| Compound | Symmetry | Theory | Result |
|---|---|---|---|
| monoclinic BaGaZn | C2/m | r2SCAN meta-GGA | incompressibility 32 GPa |
| orthorhombic IrScTi | Pnma | r2SCAN meta-GGA | unscreened Drude plasma energy 2.71 eV; lowest unscreened intraband plasma energy over electric-field directions 2.19 eV; position of the lowest plasmon resonance 13.88 eV; solar absorptance of an opaque sample 50 %; light transmittance τv of a 10 nm layer 30 %; spectral extent of optical hyperbolicity 0.00 eV |
| NaLiGa2Se4 | I-4 | r²SCAN+rVV10 | electron density-of-states effective mass 0.27 m_e; effective density of states in the conduction band at room temperature 3.4e+18 cm^-3; energy separation between the two lowest conduction bands 0.88 eV; hole effective mass 0.80 m_e; hole DOS mass mdh 0.80 m_e; 300 K effective density of valence-band states NV 1.8e+19 cm^-3 |
| CuCrZrS4 | Cm | r2SCAN meta-GGA | average volume per atom 19.7 Å^3/atom |
| triclinic Fe4Ni5Pt3 | P-1 | r2SCAN meta-GGA | computed bandgap energy 0.00 eV |
| RaIr2O6 | P-31m | r2SCAN meta-GGA | absolute value of the spin moment μS at the Ir site (SOC included) 0.00 Bohr magnetons |
| rhombohedral BaCuRhZn | R3m | r2SCAN meta-GGA | intensity reflection coefficient at 450 nm 52 %; intensity reflection coefficient at 550 nm 56 %; intensity reflection coefficient at 633 nm 52 %; intensity reflection coefficient at 650 nm 52 % |
| orthorhombic AuBZr | Cmcm | r2SCAN meta-GGA | shear modulus G 109 GPa; tensile modulus 275 GPa; Poisson's coefficient ν 0.26; density ρ 11.5 g/cm^3; hydrostatic bulk modulus 188 GPa; elastic anisotropy (universal index) 0.64 |
| hP12-tungsten diboride | - | r2SCAN meta-GGA | average interband ε₂ between 800 and 2500 nm 48 |
| orthorhombic SbTaV2 | Ama2 | r2SCAN meta-GGA | stiffness matrix element C44 120 GPa; stiffness matrix element C55 70.4 GPa; stiffness matrix element C66 75.0 GPa |
| monoclinic chromyl fluoride (CrO2F2) | P2_1/c | GW (G₀W₀@r²SCAN) | computed minimum direct energy gap 5.51 eV; Z factor at the valence band edge 0.73; quasi-particle pole strength at the conduction band bottom 0.74 |
| trigonal Co2In3La9 | P-3m1 | r2SCAN meta-GGA | maximum ρλ over the transport axes 31.1 ×10⁻¹⁶ Ω m² |